compound  space group  system  theory  result
TiSi2  No. 70  random distribution of Pt on the Ti sublattice, 2.9 per 100 lattice sites, or 9% of the Ti sites  r2SCAN on PBEsol geometries  approximate percentage of the projected density of states at EF on Ti atoms 76 %; approximate percentage of the projected density of states at EF on Si atoms 19 %; approximate percentage of the projected density of states at EF on Pt atoms 6 %
Ir  No. 225  random distribution of Br on the Ir sublattice, 2.9 per 100 lattice sites  r2SCAN on PBEsol geometries  approximate percentage of the projected density of states at EF on Ir atoms 99 %; approximate percentage of the projected density of states at EF on Br atoms 1 %